First-principles data

We ran MACE-MPA-0 (machine-learned potential) on FeCoGaGe (space group #129) ((1,1) superlattice) and found that its bulk modulus K is 172 GPa.
When Li2RuIrNi2Ga2 (space group #115) ((1,1) superlattice) is calculated with SevenNet-l3i5 (machine-learned potential), the bulk modulus K is 171 GPa.